Computed values

compound & space group & case & theory & remark & energy of substitution [eV] \\
\hline
stannite-type Cu2ZnSnSe4 & - & point defect Y_Sn, 1 of 4 replaced & SOGGA11 & doubtful: it includes the strain energy of another functional's geometry & -2.9 \\
LaMnO3 & Pnma & Cd substituting for Mn, 1 in 8 & r2SCAN+rVV10 & - & 2.6 \\
Ru5Ni & R32 & point defect Co_Ni, 1 of 4 replaced & DFT (PBEsol) & - & -0.1 \\
Ag3AuSe2 & I4132 & Pb substituting for Au, 1 in 4 & mBEEF & doubtful: it includes the strain energy of another functional's geometry & 1.0 \\